Q: What does PBEsol give for CdGaSiN₃ (Cc, No. 9)?
A: The V/N is 12 Å³ per atom.

Task: estimate the r2SCAN result for BaSrY2O5 (P-1) (-1.5% biaxial strain in the (001) plane).
Answer: V/N 16 Å³ per atom

Task: estimate the r2SCAN+rVV10 result for Ba₂LaAcO₄I₂ (Amm2, No. 38).
Answer: V/N 26 Å³ per atom

Q: What does PBEsol give for Pb₂CdSnTe₄ (R3m, No. 160)?
A: The V/N is 31 Å³ per atom.

Q: What does r2SCAN+rVV10 give for C₂H₆Cl₅TaS (Cmc2₁, No. 36)?
A: The V/N is 17 Å³ per atom.

Task: estimate the rev-vdW-DF2 result for W₃VS₈ (P6̄m2, No. 187).
Answer: V/N 18 Å³ per atom

Task: estimate the PET-MAD-S 1.6 (machine-learned potential) result for Sn₇C₆Si (R3m, No. 160).
Answer: V/N 19 Å³ per atom

Task: estimate the r2SCAN result for Mg₂PtGaO₆ (R3, No. 146).
Answer: V/N 10 Å³ per atom